| Compound | Case | Functional | Remark | Valence band maximum below the vacuum level [eV] |
|---|---|---|---|---|
| MoSe2 | atomically thin sheet, isotropic in-plane strain of -1% | HSE06@PBE | - | 5.37 |
| WMoO6 | sheet, +2% uniaxial strain in its plane, at right angles to a shortest lattice vector | HSE06@PBE | doubtful | 10.03 |
| GeO | atomically thin sheet | PBE | - | 5.63 |
| In2S3 | atomically thin sheet, with the lattice vectors of Sb2S3 | LDA | - | 6.12 |
| Hf3S4Se2 | atomically thin sheet, isotropic in-plane strain of -0.75% | WC | doubtful | 5.84 |
| YOCl | atomically thin sheet, with the lattice vectors of BiOCl | PBE | - | 7.71 |
| Al2SeS | sheet | PBE0@PBE | doubtful | 6.92 |
| GeYSbTe4 | atomically thin sheet | r2SCAN | doubtful | 3.62 |